First-principles data

When a ruthenium-on-zinc substitution in orthorhombic ZnSiN2 in Pna2_1, orthorhombic (12.5% Ru substitution) is calculated with DFT-HSE06, the theoretical widest gap in the density of states around EF is 2.332 eV, the theoretical energy separation between the highest filled and lowest empty states is 2.332 eV, the net spin magnetic moment per cell is 2 μB and the largest local magnetic moment (spin contribution) is 1.260 μB. We ran PET-OMat-S+D3(BJ) (machine-learned potential) on a phosphorus-on-nitrogen substitution (6-fold site) in calcium titanium nitride (CaTiN2) in Pmmn, orthorhombic (1 of 16 replaced) and found that its substitution energy E_sub is 1.50 eV. We ran HSE06+D3 on a 2D sheet of ordered GaTe0.5Se0.5 in P6_3mc, hexagonal (2 layers thick) (remark: doubtful) and found that its VBM depth below vacuum is 5.96 eV. When a 2D sheet of Hf2ZrS4Te2 in C2/m, monoclinic (2 layers thick) is calculated with rVV10, the DOS within ~0.2 eV of EF is 0.154 states/eV per atom. We ran DFT-HSE06 on a neutral Ru-on-Sb antisite in Mg2RuCoSb2 in C2/c (24-atom cell) (remark: doubtful: the cells may be in different spin or electronic states, so their differences needn't come from the stated change) and found that its net spin magnetic moment per cell is 7.924 μB and its largest local magnetic moment (spin contribution) is 1.861 μB. When intermetallic Ir3Cu in P4/mmm, tetragonal is calculated with SOGGA, the DOS within ~0.4 eV of EF is 0.793 states/eV per atom, the Hill shear modulus is 175.1 GPa, the VRH Young's modulus is 444.5 GPa, the second-order elastic constant C11 is 627.6 GPa, the second-order elastic constant C12 is 155.3 GPa and the second-order elastic constant C13 is 240.3 GPa. We ran DFT-PBEsol on intermetallic Ta2AuAl in I4/mmm, tetragonal (remark: without LO-TO splitting) and found that its highest Γ-point phonon frequency is 312 cm-1. We ran MACE-MPA-0 (machine-learned potential) on the (100) surface of Cu2InAlS2Se2 in C2 (13.8 Å film) and found that its surface formation energy is 0.76 J/m2. We ran DFT-r2SCAN on an iron-on-antimony substitution (site 2 of 4) in Sb4Te3 in R-3m, rhombohedral (1 of 32 replaced) (remark: doubtful: it includes the strain energy of another functional's geometry) and found that its substitution energy E_sub is 0.41 eV. We ran DFT-PBEsol on intermetallic BaEu2Cu6Al3 in C2/m, monoclinic and found that its DOS within ~0.4 eV of EF is 1.462 states/eV per atom, its spin polarization P close to the Fermi level is 65.76 %, its highest Γ-point phonon frequency of the simulation cell is 334.0 cm-1, its largest local magnetic moment (spin contribution) is 6.753 μB and its energy of mixing ΔE_mix (reference states: BaCu2Al and EuCu2Al, both in space group R-3m) is 20.22 meV/atom. We ran DFT-PBEsol on Pb6Sn2TeS3Se4 in Cm, monoclinic and found that its energy of mixing ΔE_mix (reference states: Pb3SnS2Se2 and Pb3SnTe2Se2, both in space group R-3m) is 9.01 meV/atom. When a 2D sheet of CuC2NH2Br in P-1, triclinic (2 layers thick) is calculated with DFT-PBEsol, the VBM depth below vacuum is 4.46 eV. We ran DFT-PBEsol on a zirconium-on-titanium substitution (13-fold site) in intermetallic Ti4MnAu3 in P4/mmm, tetragonal (6.25% Zr substitution) and found that its DOS within ~0.4 eV of EF is 0.961 states/eV per atom, its spin polarization P close to the Fermi level is 0.91 % and its largest local magnetic moment (spin contribution) is 0.525 μB. When niobium molybdenum chromium carbide (NbMoCr2C2) in P4mm, tetragonal is calculated with DFT-r2SCAN, the cell parameter a is 3.075 angstrom, the cell parameter along the c axis is 7.109 angstrom, the crystallographic density Dx is 7.826 g cm⁻³, the average nearest-neighbor distance ⟨dNN⟩ is 2.027 angstrom and the shortest interatomic distance is 1.930 angstrom. We ran optB88-vdW on a neutral Pt vacancy (9-fold site) in CaPt3P in Pm (30-atom cell) and found that its DOS within ~0.4 eV of EF is 0.451 states/eV per atom. When a neutral vacant carbon site (next to 1 Nb, 4 Ta and 1 Ti) in titanium tantalum niobium carbide (TiTa2NbC4) in P4/mmm, tetragonal (supercell size: 32 atoms, reference: pure elements) is calculated with DFT-PBEsol, the ΔEf is 0.85 eV.